| compound | symmetry | system | functional | remark | result | measured |
|---|---|---|---|---|---|---|
| CrAl2N3 (chromium aluminum nitride) | Pmmn | - | MACE-MPA-0 (machine-learned potential) | not the ground state; without LO-TO splitting | top zone-centre optical mode 655 1/cm | - |
| Lu2TiAlO6 (lutetium titanium aluminum oxide) | Fm-3m | - | SevenNet-l3i5 (machine-learned potential) | - | formation enthalpy -2.97 eV atom⁻¹ | - |
| spinel Y2CdS4 | - | - | PET-OMAD-S (machine-learned potential) | - | atomic volume 24.6 Å3/atom | - |
| Na3H6TaO7 | R3 | - | HSE06 | - | calculated VBM–CBM gap 5.93 eV | - |
| intermetallic MnCoNi2 | Pmmm | [100] axis strained uniaxially by -1.2% | PBEsol | - | atomic volume 10.6 Å3/atom | - |
| SiC | P-6m2 | - | PBE+D3 | - | calculated VBM–CBM gap 0.00 eV | SiC (2H, P63mc): band gap 3.3 eV (indirect) |
| Ge5Si3 | R3m | [0001] axis strained uniaxially by +2.25% | LAK | - | me* 0.17 m₀ | - |
| TiNbSi4 (titanium niobium silicide) | Amm2 | - | PET-MAD-S 1.6 (machine-learned potential) | - | formation enthalpy -0.51 eV atom⁻¹ | - |
| Si3GeSn2 | Imm2 | [010] axis strained uniaxially by +1.5% | GFN1-xTB (tight binding) | - | atomic volume 25.7 Å3/atom | - |
| intermetallic LaRhGa3 | I4mm | - | r²SCAN | - | formation enthalpy -0.78 eV atom⁻¹ | - |
| Y2BiP3 (yttrium bismuth phosphide) | P-6m2 | - | PBEsol | - | atomic volume 23.4 Å3/atom | - |
| intermetallic Ag3Cu3Sn2 | Pmm2 | -2% (001) biaxial strain | r²SCAN | - | d_max from Sn to its first coordination shell 3.027 Å; strain perpendicular to the (001) plane 2.835 % | - |
| GaAlP2 (gallium aluminum phosphide) | R3m | - | PBE+D3(BJ) | without LO-TO splitting | top zone-centre optical mode 447 1/cm | - |
| half-Heusler ScNiBi | F-43m | -0.8% (001) biaxial strain | PBE | - | crystal density 8.600 g/cc; ⟨dNN⟩ 2.696 Å; shortest Bi–X distance (X in the first shell) 2.696 Å; d_max from Bi to its first coordination shell 2.696 Å; strain perpendicular to the (001) plane 0.496 % | - |
| LaGe2TaO8 | I-4m2 | in the LaSi2TaO8 lattice | B3LYP | - | calculated VBM–CBM gap 5.38 eV | - |
| intermetallic SnIn | P4/mmm | - | PBEsol | - | crystal density 7.522 g/cc; ⟨dNN⟩ 3.315 Å | - |